Relaxed structures from a DFT study of an adatom of In on free-standing monolayer 1T-HfS2

They can include metastable forms and reference structures, such as a clean host or a free molecule. Learned potentials proposed many of the starting structures, and made any amorphous part.

A slab (Hf36InS72, charge -1, net moment 2 μB), relaxed in HSE06:
109
Lattice="21.8967 0 0 -10.9484 18.9631 0 0 0 19" pbc="T T F"
S 1.871 1.083 7.022
S 20.032 1.078 7.006
S 10.947 16.803 7.022
S 5.497 1.071 7.113
S 12.768 1.062 7.144
S 16.401 1.07 7.099
S 0.004 4.218 7.101
S 3.678 4.227 7.114
S 18.224 4.225 7.101
S -1.83 7.377 7.126
S 1.834 7.376 7.131
S 16.413 7.375 7.144
S -3.654 10.534 7.148
S 0 10.536 7.142
S 3.656 10.531 7.147
S -5.477 13.691 7.139
S -1.827 13.697 7.145
S 1.824 13.696 7.142
S 5.478 13.687 7.129
S 9.127 13.666 7.111
S 12.77 13.668 7.112
S -7.295 16.855 7.116
S -3.646 16.862 7.139
S -0.002 16.862 7.148
S 3.645 16.861 7.125
S 7.298 16.852 7.099
S 9.127 1.063 7.154
S 7.311 4.22 7.162
S 10.948 4.218 7.164
S 14.588 4.221 7.15
S 5.486 7.373 7.154
S 9.128 7.372 7.167
S 12.77 7.373 7.163
S 7.306 10.525 7.153
S 10.949 10.522 7.16
S 14.592 10.528 7.154
Hf 0.002 -0.001 8.303
Hf 3.674 0.016 8.511
Hf 18.23 0.017 8.495
Hf 1.851 3.171 8.505
Hf 20.049 3.167 8.497
Hf -0.004 6.315 8.549
Hf 5.478 15.81 8.547
Hf 9.128 15.775 8.502
Hf 12.773 15.773 8.511
Hf 7.303 0.002 8.584
Hf 10.952 0.004 8.587
Hf 14.601 0.006 8.567
Hf 5.487 3.162 8.583
Hf 9.13 3.158 8.6
Hf 12.779 3.159 8.592
Hf 16.42 3.163 8.568
Hf 3.654 6.321 8.576
Hf 7.306 6.318 8.601
Hf 10.956 6.317 8.607
Hf 14.602 6.317 8.592
Hf 18.245 6.316 8.569
Hf -1.828 9.476 8.575
Hf 1.823 9.478 8.573
Hf 5.478 9.48 8.587
Hf 9.13 9.478 8.6
Hf 12.779 9.478 8.599
Hf 16.422 9.477 8.587
Hf -7.298 12.638 8.583
Hf -3.654 12.642 8.582
Hf -0.002 12.644 8.579
Hf 3.652 12.646 8.572
Hf 7.301 12.639 8.574
Hf 10.954 12.63 8.581
Hf -5.475 15.804 8.566
Hf -1.826 15.807 8.582
Hf 1.828 15.809 8.574
S 0.001 2.046 9.918
S -9.175 17.939 9.928
S 9.177 17.94 9.916
S 3.627 2.092 9.975
S 7.292 2.101 10.031
S 10.954 2.099 10.031
S 14.614 2.099 10.019
S 18.275 2.091 9.965
S -1.814 5.236 9.983
S 1.818 5.238 9.984
S 5.466 5.26 10.028
S 9.124 5.264 10.041
S 12.783 5.262 10.039
S 16.438 5.258 10.02
S -3.64 8.42 10.015
S 0.002 8.413 9.999
S 3.646 8.423 10.015
S 7.296 8.431 10.031
S 10.952 8.431 10.041
S 14.607 8.428 10.031
S -5.473 11.593 10.024
S -1.823 11.585 10.013
S 1.829 11.587 10.01
S 5.478 11.596 10.015
S 9.126 11.6 10.026
S 12.775 11.598 10.029
S -7.318 14.769 9.993
S -3.657 14.754 10.011
S 0.005 14.75 10.013
S 3.664 14.756 9.998
S 7.322 14.77 9.982
S 10.949 14.777 9.973
S -5.5 17.917 9.994
S -1.827 17.907 10.024
S 1.837 17.906 10.014
S 5.507 17.917 9.98
In -10.945 18.959 11.994
